Calculated properties

monoclinic PbF4 (C2/c) | vdW-DF-C09 (remark: doubtful) | hole mass (harmonic mean over directions): 1.143 m_e